Calculated properties

## InGaZnO4 in the amorphous state, O atom (bonded to 3 In; 3.66 Å from the defect) at an O vacancy holding one H (charge +1; as H on metal; the missing O was bonded to 2 In and 1 Ga; nearest metals Ga at 1.9 Å, In at 2.1 Å, In at 2.7 Å, In at 3.5 Å and In at 3.6 Å)
r²SCAN results
remark: such values missed their lab check; a learned potential made the glass
¹⁷O quadrupole coupling constant (C_Q): 4.59 MHz
ηQ: 0.54

## bare W(110) slab, recoil ejection of W from the surface, kick along the outward normal to the W atom, which has 10 W-W bonds to the surface and is outermost, 0.85 nm² cell at 0 K
r2SCAN+rVV10 on r2SCAN geometries results
remark: the same calculation in r2SCAN missed its lab check on differences between elements' cohesive energies; the free atom's calculated spin isn't the real one's
neutral W removal energy at frozen geometry: 10.52 eV

## an adlayer of acac on Al/Ni-terminated NiAl(110), 0.94 nm² cell, acac: acetylacetonate
optB88-vdW//rev-vdW-DF2 results
remark: not checked against measurements; the surface itself rearranges; at best metastable in rev-vdW-DF2; may be far too high, as forms that rebuild the surface were set aside
coverage-dependent average formation energy per adsorbate, θ = 5.3 nm⁻², relative to CH4, H2O and H2 in the gas phase: 4.88 eV

## intermediate in the aqueous cleavage of the Si-O bond of Si(OSi(OH)3)F2-OSi(OH)3 (a cluster model of SiO2) by H3PO4, 3 further explicit waters, etchant at 1 mol/L, associative path; at this point: adduct
B3LYP-D4/C-PCM results
Si–O distance to the leaving group: 1.652 Å